Calculated properties

We ran r2SCAN+rVV10 on Au2Se [Pn-3m] and found that its zz component of the Se electric-field-gradient tensor in its principal axis system is 0.00 ×10²¹ V/m². We ran r2SCAN+rVV10 on Gd2ICl5 [Pm] and found that its zz component of the I electric-field-gradient tensor in its principal axis system is -15.4 ×10²¹ V/m², its I quadrupolar asymmetry parameter η_Q is 0.76, its absolute value of the nuclear quadrupole coupling constant of iodine is 257 MHz and its highest NQR transition frequency for I is 70.6 MHz. When Sc2PBr2 [P-3m1] is calculated with r2SCAN+rVV10, the zz component of the Br electric-field-gradient tensor in its principal axis system is 1.29 ×10²¹ V/m², the Br quadrupolar asymmetry parameter η_Q is 0.00, the absolute value of the nuclear quadrupole coupling constant of bromine is 9.64 MHz and the highest NQR transition frequency for Br is 4.82 MHz. When Tl2MnF5·H2O [Cmcm] is calculated with r2SCAN+U+rVV10, the zz component of the Tl electric-field-gradient tensor in its principal axis system is -2.78 ×10²¹ V/m², the Tl quadrupolar asymmetry parameter η_Q is 0.49, the zz component of the Mn electric-field-gradient tensor in its principal axis system is -6.53 ×10²¹ V/m², the Mn quadrupolar asymmetry parameter η_Q is 0.13, the absolute value of the nuclear quadrupole coupling constant of manganese is 52.1 MHz and the highest NQR transition frequency for Mn is 15.6 MHz. We ran r2SCAN on ScAuZn4 [P6/mmm] and found that its zz component of the Sc electric-field-gradient tensor in its principal axis system is -3.17 ×10²¹ V/m², its Sc quadrupolar asymmetry parameter η_Q is 0.00, its absolute value of the nuclear quadrupole coupling constant of scandium is 16.9 MHz, its highest NQR transition frequency for Sc is 3.62 MHz, its zz component of the Zn electric-field-gradient tensor in its principal axis system is 4.39 ×10²¹ V/m² and its Zn quadrupolar asymmetry parameter η_Q is 0.00. When RuRh2In4 [I4/mmm] is calculated with r2SCAN, the zz component of the In electric-field-gradient tensor in its principal axis system is 16.1 ×10²¹ V/m², the In quadrupolar asymmetry parameter η_Q is 0.44, the absolute value of the nuclear quadrupole coupling constant of indium is 300 MHz and the highest NQR transition frequency for In is 49.2 MHz. When MnHf3N4 [I4/mmm] is calculated with r2SCAN, the zz component of the Mn electric-field-gradient tensor in its principal axis system is 1.57 ×10²¹ V/m², the Mn quadrupolar asymmetry parameter η_Q is 0.04, the absolute value of the nuclear quadrupole coupling constant of manganese is 12.5 MHz and the highest NQR transition frequency for Mn is 3.76 MHz. When C15H13ClO5 [P-1] is calculated with r2SCAN+rVV10, the zz component of the Cl electric-field-gradient tensor in its principal axis system is 37.2 ×10²¹ V/m², the Cl quadrupolar asymmetry parameter η_Q is 0.11, the absolute value of the nuclear quadrupole coupling constant of chlorine is 73.5 MHz and the highest NQR transition frequency for Cl is 36.8 MHz. We ran r2SCAN+rVV10 on Y6FeSb2 [P-62m] and found that its zz component of the Fe electric-field-gradient tensor in its principal axis system is -1.36 ×10²¹ V/m², its Fe quadrupolar asymmetry parameter η_Q is 0.00, its zz component of the Sb electric-field-gradient tensor in its principal axis system is -2.10 ×10²¹ V/m², its Sb quadrupolar asymmetry parameter η_Q is 0.00, its absolute value of the nuclear quadrupole coupling constant of antimony is 27.5 MHz and its highest NQR transition frequency for Sb is 8.26 MHz. We ran r2SCAN+rVV10 on Ca3SnCl8 [R-3m] and found that its zz component of the Ca electric-field-gradient tensor in its principal axis system is 1.64 ×10²¹ V/m², its Ca quadrupolar asymmetry parameter η_Q is 0.13, its absolute value of the nuclear quadrupole coupling constant of calcium is 1.62 MHz, its highest NQR transition frequency for Ca is 0.347 MHz, its zz component of the Sn electric-field-gradient tensor in its principal axis system is 4.57 ×10²¹ V/m² and its Sn quadrupolar asymmetry parameter η_Q is 0.00. We ran r2SCAN+rVV10 on Cs2CaTe2 [Ibam] and found that its zz component of the Cs electric-field-gradient tensor in its principal axis system is -4.66 ×10²¹ V/m², its Cs quadrupolar asymmetry parameter η_Q is 0.05, its absolute value of the nuclear quadrupole coupling constant of cesium is 0.386 MHz, its highest NQR transition frequency for Cs is 0.083 MHz, its zz component of the Ca electric-field-gradient tensor in its principal axis system is -1.42 ×10²¹ V/m² and its Ca quadrupolar asymmetry parameter η_Q is 0.22. When LaMn5Ge3 [Cmcm] is calculated with r2SCAN, the zz component of the La electric-field-gradient tensor in its principal axis system is 6.27 ×10²¹ V/m², the La quadrupolar asymmetry parameter η_Q is 0.38, the absolute value of the nuclear quadrupole coupling constant of lanthanum is 31.2 MHz and the highest NQR transition frequency for La is 6.59 MHz. When LiMgRhH6 [P-43m] is calculated with r2SCAN, the zz component of the Rh electric-field-gradient tensor in its principal axis system is -0.68 ×10²¹ V/m² and the Rh quadrupolar asymmetry parameter η_Q is 0.00. We ran r2SCAN+U on LaNiO3 [R-3c] and found that its zz component of the La electric-field-gradient tensor in its principal axis system is 5.42 ×10²¹ V/m², its La quadrupolar asymmetry parameter η_Q is 0.00, its absolute value of the nuclear quadrupole coupling constant of lanthanum is 27.0 MHz, its highest NQR transition frequency for La is 5.79 MHz, its zz component of the Ni electric-field-gradient tensor in its principal axis system is -0.34 ×10²¹ V/m² and its Ni quadrupolar asymmetry parameter η_Q is 0.00. We ran r2SCAN+U on Mg30ZnCoO32 [P4/mmm] and found that its zz component of the Zn electric-field-gradient tensor in its principal axis system is -0.33 ×10²¹ V/m², its Zn quadrupolar asymmetry parameter η_Q is 0.16, its absolute value of the nuclear quadrupole coupling constant of zinc is 0.981 MHz, its highest NQR transition frequency for Zn is 0.293 MHz, its zz component of the Co electric-field-gradient tensor in its principal axis system is 10.6 ×10²¹ V/m² and its Co quadrupolar asymmetry parameter η_Q is 0.12. We ran r2SCAN+rVV10 on LiTlInI3 [P21/m] and found that its zz component of the Li electric-field-gradient tensor in its principal axis system is 0.023 ×10²¹ V/m², its Li quadrupolar asymmetry parameter η_Q is 0.14, its absolute value of the nuclear quadrupole coupling constant of lithium is 0.022 MHz, its highest NQR transition frequency for Li is 0.011 MHz, its zz component of the Tl electric-field-gradient tensor in its principal axis system is 6.77 ×10²¹ V/m² and its Tl quadrupolar asymmetry parameter η_Q is 0.15.